## amorphous In-Ga-Zn oxide (In:Ga:Zn = 1:1:2), Zn atom (bonded to 4 O; to 5 O without the defect; 3.25 Å from the defect) at interstitial H (charge -1; as H on metal; nearest metals Ga at 1.7 Å, In at 1.9 Å, Zn at 2.7 Å, In at 3.1 Å and Zn at 3.2 Å)
HSE06 on r2SCAN geometries results
remark: such values missed their lab check; a learned potential made the glass; usually not the lowest form at this charge
quadrupole coupling C_Q of ⁶⁷Zn: -22.9 MHz

## amorphous InGaZnO₄ with a low mass density of 4.75 g cm⁻³, Zn atom (bonded to 4 O; 3.13 Å from the defect) at an O vacancy holding one H (charge +1; as H on metal; the missing O was bonded to 1 In, 1 Ga and 2 Zn; nearest metals Zn at 1.7 Å, Zn at 1.9 Å, Ga at 2.2 Å, In at 2.5 Å and Zn at 3.1 Å)
r2SCAN results
remark: such values missed their lab check; a learned potential made the glass
quadrupole coupling C_Q of ⁶⁷Zn: 31.9 MHz
field-gradient asymmetry η: 0.56